Computed values

* BiSiSe3 (space group P-31m): HSE06+D3 volume 25.8 Å³ per atom
* Sr8Pd23MoO32 (space group I-4m2): HSE06 volume 12.4 Å³ per atom